Calculated properties

At the PET-MAD, by classical dynamics level, Na2MoO4 (Cmcm) (element: Na, temperature: 600, vacancies: 2) (remark: an upper limit) shows a log₁₀ of the sodium self-diffusion coefficient (or its upper limit) from molecular dynamics with a universal machine-learning potential at 600 K with 2% of Na sites vacant of -7.76 cm²/s and a log σ_ion (or upper bound) for Na from uMLIP MD at T = 600 K and 2% Na-site vacancy concentration of -3.01 S/cm.

According to PET-MAD, by classical dynamics, Na3YCl6 (sodium yttrium chloride) (R3) (element: Na, temperature: 600, vacancies: 2) (remark: an upper limit) has a log₁₀ of the sodium self-diffusion coefficient (or its upper limit) from molecular dynamics with a universal machine-learning potential at 600 K with 2% of Na sites vacant of -6.37 cm²/s and a log σ_ion (or upper bound) for Na from uMLIP MD at T = 600 K and 2% Na-site vacancy concentration of -1.50 S/cm.

According to PET-MAD, by classical dynamics, Na3YBr6 (sodium yttrium bromide) (C2/m) (element: Na, temperature: 600, vacancies: 2) has a log₁₀ of the sodium self-diffusion coefficient (or its upper limit) from molecular dynamics with a universal machine-learning potential at 600 K with 2% of Na sites vacant of -5.17 cm²/s, a log σ_ion (or upper bound) for Na from uMLIP MD at T = 600 K and 2% Na-site vacancy concentration of -0.51 S/cm and an Arrhenius barrier E_act for Na diffusion at a vacancy fraction of 2% on Na sites, by MD with a universal ML force field of 0.42 eV.

According to PET-MAD, by classical dynamics, CuNa2KO2 (I4mm) (element: Na, temperature: 600, vacancies: 2) (remark: an upper limit) has a log₁₀ of the sodium self-diffusion coefficient (or its upper limit) from molecular dynamics with a universal machine-learning potential at 600 K with 2% of Na sites vacant of -6.89 cm²/s and a log σ_ion (or upper bound) for Na from uMLIP MD at T = 600 K and 2% Na-site vacancy concentration of -2.12 S/cm.